## gamma-CuTi-type TiAg, (1 1 0) surface plane, 8.1 Å film
LDA results
density of states within about 0.2 eV of the Fermi level: 1.132 states/eV per atom

## Fe<sub>3</sub>Co<sub>2</sub>Ni (space group No. 123)
AM05 results
density of states within about 0.4 eV of the Fermi level: 1.066 states/eV per atom
spin polarisation near the Fermi level: -70.66 %
largest spin moment on one atom: 2.744 μB

## Ni<sub>4</sub>CuAl<sub>5</sub> (space group No. 83), neutral nickel vacancy (VNi), 30-atom cell, from the pure elements
PET-OMat-S (machine-learned potential) results
formation energy: 1.04 eV

## PtNiSi2 (space group Pmn21)
PBEsol results
volume: 13.4 Å³ per atom